{"compound": "CH3CH2OH* → CH3CHOH* + H* on ethylbenzene-precovered Ru(0001) (1.3 molecules/nm²)", "system": "1.59 nm² cell, PhEt: ethylbenzene", "method": "rev-vdW-DF2", "remark": "this method missed its lab check on clean surfaces' barriers; the clean surface's cell may differ in width", "ΔE_TS relative to the clean surface (gas-phase reference for both) [eV]": 0.29}
{"compound": "the reaction NH3* → NH2* + H* on Mo(110) precovered with 4.5 N(CH3)2 per nm²", "system": "1.12 nm² cell", "method": "r²SCAN+rVV10//rev-vdW-DF2", "remark": "the same calculation in rev-vdW-DF2 missed its lab check on clean surfaces' barriers; the barrier may be too high, as the path starts above the reactants' lowest state; the layer rearranges into a higher form than its reference, and a lower one may exist", "ΔE_TS relative to the clean surface (gas-phase reference for both) [eV]": 0.56}
{"compound": "elementary step H2* + Cl* ⟶ HCl* + H* on Cl-precovered Rh(111) at 7.0 Cl per nm²", "system": "A = 1.01 nm²", "method": "r²SCAN+rVV10//rev-vdW-DF2", "remark": "the same calculation in rev-vdW-DF2 missed its lab check on clean surfaces' barriers; the slab's lower magnetic state isn't used; it binds differently on the clean surface; the clean surface's value is doubtful", "ΔE_TS relative to the clean surface (gas-phase reference for both) [eV]": 0.92}
{"compound": "dissociation of adsorbed N2H4 into adsorbed NH2NH and H on NH-precovered Ir(111) (7.8 NH per nm²)", "system": "A = 1.03 nm²", "method": "rev-vdW-DF2", "remark": "this method missed its lab check on clean surfaces' barriers", "ΔE_TS relative to the clean surface (gas-phase reference for both) [eV]": 1.16}
{"compound": "reaction Ni(Me-amd)2* → Ni(Me-amd)* + Me-amd* on Al/Ni-terminated NiAl(110) precovered with 4.9 CN per nm²", "system": "1.64 nm² cell, Me-amd: N,N'-dimethylacetamidinate", "method": "rev-vdW-DF2", "remark": "this method missed its lab check on clean surfaces' barriers; the saddle has no imaginary mode on a rigid slab; the barrier may be too low, as DFT didn't follow the whole path; it binds differently on the clean surface; the clean surface's cell may differ in width", "ΔE_TS relative to the clean surface (gas-phase reference for both) [eV]": 0.16}